tungsten tetrachloride (C2/m), Vac_W (q = 0), 40-site supercell / DFT (r2SCAN) / theoretical HOMO-LUMO energy gap ΔEHL 0.066 eV
Rb4TlF5 (I4), Vac_Tl (q = 0), 40-site supercell / DSH / theoretical HOMO-LUMO energy gap ΔEHL 4.044 eV / total spin magnetic moment of the cell 1 μB / maximum spin magnetic moment on a single atom 0.349 μB
stannite Cu2ZnGeTe4, Ga_Ge, 1 in every 5 substituted / DFT (r2SCAN) / theoretical HOMO-LUMO energy gap ΔEHL 0.000 eV
Si2GeSn (P3m1), neutral Sn-on-Ge antisite (next to 1 Si and 3 Sn), 36-atom cell / DFT (LDA) / theoretical HOMO-LUMO energy gap ΔEHL 0.000 eV
WMo2SnS8 (P-6m2), Se_S (site 1 of 4), 1 in every 24 substituted / GFN1-xTB (tight binding) (remark: doubtful: it relaxed to a cell whose proportions differ from the given one's by over 8%) / theoretical HOMO-LUMO energy gap ΔEHL 0.141 eV
Si6CGe5 (C222), Vac_Si (q = 0) (next to 1 C), 24-site supercell / SCAN / theoretical HOMO-LUMO energy gap ΔEHL 0.000 eV
Sc4InGa3N8 (P3m1), neutral N vacancy (site 7 of 8), 48-atom cell / DD-r2SCANH / theoretical HOMO-LUMO energy gap ΔEHL 0.000 eV
Al6NAsSb4 (C2), Bi_Sb (site 1 of 4), 1 in every 16 substituted / DFT (r2SCAN) / theoretical HOMO-LUMO energy gap ΔEHL 0.056 eV
Sn5Ge7 (P3m1), neutral Cu interstitial, 36-atom cell / WC / theoretical HOMO-LUMO energy gap ΔEHL 0.000 eV
Si (Ia-3), Bi substituting for Si, 1 in 64 / DFT (PBEsol) / theoretical HOMO-LUMO energy gap ΔEHL 0.000 eV
zirconium pentatelluride (Cmcm), Sn_Zr, 1 in every 6 substituted / BEEF-vdW / theoretical HOMO-LUMO energy gap ΔEHL 0.000 eV
Cd2GeAs4 (Pnma), Al_Ge, 1 in every 4 substituted / DFT (LDA) / theoretical HOMO-LUMO energy gap ΔEHL 0.000 eV
Y8CGe3Te4 (R-3m), Y_i (q = 0), 32-site supercell / DFT (r2SCAN) (remark: doubtful: the moment doesn't fit the electron count, so bands are partly filled on this k-mesh) / theoretical HOMO-LUMO energy gap ΔEHL 0.000 eV
InGa6As7 (Cm), Bi_As (site 5 of 7), 1 in every 21 substituted / DFT (LDA) / theoretical HOMO-LUMO energy gap ΔEHL 0.000 eV
Sb4Te3 (R-3m), Br_Te (3-fold site), 1 in every 12 substituted / hybrid DFT (HSE06) / theoretical HOMO-LUMO energy gap ΔEHL 0.000 eV
Pb6SSe3Te2 (Pmm2), In_Pb (site 2 of 6), 1 in every 12 substituted / hybrid DFT (HSE06) / theoretical HOMO-LUMO energy gap ΔEHL 0.000 eV